Simulation summary

We ran RPBE-D3//r2SCAN+rVV10 on Zr(NMe2)4 adsorbed on α-cristobalite SiO2(101) with 4.9 single silanols per nm² (coverage 0.61 per nm², reacted: ZrC8H26N4 (with H2 from the surface, on O)) (remark: the same calculation in r2SCAN+rVV10 missed its lab check; other products may be lower) and found that its reactive adsorption energy from the gas (negative if exothermic) is -2.58 eV. We ran r2SCAN ΔSCF on r2SCAN+rVV10 geometries on a surface Ge atom (bonded to 3 Ge, and to Cl of the adsorbate; 0.7 Å below the adsorbate-free surface's top heavy atom) beside intact adsorbed MoO2Cl2 on clean Ge(100)-p(2×2) surface with asymmetric dimers (adsorbate coverage of 0.78 per nm²) (remark: its lab check passed, but had no case like this; a 3p hole stands in for the 3d one) and found that its germanium 3d5/2 ionisation energy referred to the adsorbate-free surface's vacuum level after calibration against a single measured line is 34.18 eV, its Ge 3d5/2 core-level shift with respect to the substrate line is 0.38 eV, its initial-state contribution to the substrate-referenced germanium 3d5/2 binding-energy shift is 0.34 eV and its final-state component of the Ge 3d5/2 CLS (referenced to the substrate line) is 0.04 eV. When the gas-phase ion-pair formation e⁻ + HfCp(NH2) → Hf(NH2)⁺ + Cp⁻ + e⁻ is calculated with PBE0-D3(BJ)//ωB97X-D3(BJ) (remark: not checked against measurements), the thermochemical threshold at 0 K is 8.83 eV. We ran PBEsol on r2SCAN geometries on slip along [110] on the (001) plane of SnO2 [P4_2/mnm] (cut between adjacent atomic planes with a spacing of 1.60 Å) (remark: not checked against measurements; a relaxation didn't converge; the crystal came apart on this path, so it's no barrier to slip) and found that its unstable stacking-fault energy, relaxed only along the normal is 4406 mJ/m². When the gas-phase reaction Ti(C5Me5)(OEt)3 → Ti(C5Me5)(OEt)2 + OEt is calculated with r2SCAN-D4//PBE0-D3(BJ) (remark: not checked against measurements), the enthalpy of bond dissociation at 298 K is 364.8 kJ/mol. We ran r2SCAN+rVV10 with PBEsol's Born charges and ε∞ on perovskite CaTiO3 containing 1 Ca vacancy and 2 interstitial H per 8 formula units (lowest-energy config. found, stress = 0, SG P1, pseudocubic a ≤ b ≤ c, single domain, 0 K, const. strain) (remark: this method missed its lab check; seems to include a switch that may be irreversible; the cell is polar, so this may be a frozen ferroelectric's response; r2SCAN+rVV10 overestimates undoped CaTiO3's permittivity) and found that its effective dielectric constant along the a axis over a ±1 MV/cm field range is 152, its change in a-axis polarization from 0 to 1 MV/cm for the field polarity with the smaller response is 9.76 μC cm⁻², its a-axis stored energy density U at 1 MV/cm for the stiffer polarity is 4.33 J/cm³, its a-axis polarisation induced by a field of 1 MV/cm in the more polarisable sense is 16.93 μC cm⁻² and its ESD at 1 MV/cm along a (softer bias polarity) is 7.79 J/cm³. We ran PBE0-D4//rev-vdW-DF2 on gaseous Ga2(OtBu)6 in the saturated vapor over solid Ga2(OtBu)6 (molecular crystal, space group P-1, 1 formula unit per primitive cell, hypothetical packing copied from the In analogue, an ordered model of a disordered crystal) (remark: the same calculation in rev-vdW-DF2 missed its lab check on differences between like compounds; melting and decomposition are ignored; this method overstates metal-organics' vapor pressures, on average over tenfold) and found that its mole fraction in the saturated vapor at a total pressure of 1 Torr is 1. We ran CCSD(T)//ωB97X-D3(BJ) on gaseous SH (name: sulfanyl radical) (remark: not checked against measurements) and found that its IP_vert is 10.36 eV, its adiabatic ionization potential is 10.34 eV, its electron affinity at the fixed neutral geometry is 2.25 eV and its vertical detachment energy (VDE) of the anion is 2.25 eV.